Crystal; Case; Method; Remark; Fermi level above the amorphous HfO2 VBM at which charge states 0 and -1 have equal formation energy [eV]
interstitial O near the interface of amorphous HfO2 on amorphous SiO2; 5.3 Å into the amorphous HfO2 from interface 1, bonded to 2 O at charge +2, bonded to 3 Hf at charge -2; r²SCAN; "one site in one model; a metastable level in HSE06; the defect moves or rebonds away from this site; not converged with the cell's size; the same calculation in HSE06 missed its lab check"; 1.37